Simulation summary

When the (110) surface plane of Ni<sub>2</sub>PdSc<sub>3</sub> (#123) (thickness t = 4.5 Å) is calculated with HSE06, the theoretical bandgap is 0.00 eV.
When the (101) surface plane of Cu<sub>3</sub>YSr<sub>2</sub>O<sub>6</sub> (#123) (thickness t = 10.7 Å) is calculated with BEEF-vdW, the work function Φ is 3.83 eV.
We ran PBEsol on a neutral O-site vacancy (site 2 of 2) in VMg<sub>2</sub>O<sub>3</sub> (#71) (pure-element reservoirs, 48-atom supercell) and found that its defect formation enthalpy ΔH<sub>f</sub> is 5.79 eV.
We ran mBEEF on P substituting for S in NaHS (#160) (1-in-12 replacement) (remark: doubtful: it includes the strain energy of another functional's geometry) and found that its substitution energy E<sub>sub</sub> is 2.90 eV.